Computed values

Crystal; Space group; Method; Result
Ta4Ru2Rh7Pt7; P4/mmm; r2SCAN; "crystal density 16.90 g cm⁻³; formation energy ΔE_cp relative to the most competing phases 50 meV per atom; crystal binding energy relative to isolated atoms 6.67 eV atom⁻¹; DOS at the Fermi level 0.71 per eV per atom"
CsNa2Hf6N9; C2/m; r2SCAN; "crystal density 9.15 g cm⁻³; formation energy ΔE_cp relative to the most competing phases 66 meV per atom; crystal binding energy relative to isolated atoms 6.21 eV atom⁻¹"